DFT results

- an SnS-type monolayer of GeSe, at -4% biaxial strain, relaxed from a polar start: PBEsol (remark: not checked against measurements) lattice parameter in the armchair direction 3.908 Å, lattice parameter (zigzag) 3.786 Å, height difference h between the uppermost and lowermost atomic planes 2.74 Å, metal off-centring along the armchair axis 0.102 Å, in-plane polarization P_2D 166 pC/m, effective charge per metal atom averaged over the polar displacement 7.5 e
- SnS-structured SnS in the monolayer limit, at +4% strain along the armchair axis with the other axis held, relaxed from a polar start: LDA (remark: not checked against measurements) lattice parameter in the armchair direction 4.189 Å, lattice parameter (zigzag) 4.001 Å, height difference h between the uppermost and lowermost atomic planes 2.81 Å, metal off-centring along the armchair axis 0.267 Å, in-plane polarization P_2D 243 pC/m, effective charge per metal atom averaged over the polar displacement 4.8 e
- monolayer of SnTe isostructural with SnS, at +4% strain along the zigzag axis with the other axis held, relaxed from a polar start: PBEsol (remark: not checked against measurements; it has no polar well) lattice parameter in the armchair direction 4.473 Å, lattice parameter (zigzag) 4.652 Å, height difference h between the uppermost and lowermost atomic planes 3.09 Å, metal off-centring along the armchair axis 0.064 Å, normal component of the 2D stress tensor along armchair (tension-positive convention) 0.88 N/m, 2D membrane stress in the zigzag (ZZ) direction (+ tensile, − compressive) 1.72 N/m
- monolayer of GeS isostructural with SnS, at +4% strain along the armchair axis with the other axis held, relaxed from a polar start: LDA (remark: not checked against measurements) lattice parameter in the armchair direction 4.123 Å, lattice parameter (zigzag) 3.715 Å, height difference h between the uppermost and lowermost atomic planes 2.44 Å, metal off-centring along the armchair axis 0.417 Å, in-plane polarization P_2D 408 pC/m, effective charge per metal atom averaged over the polar displacement 4.7 e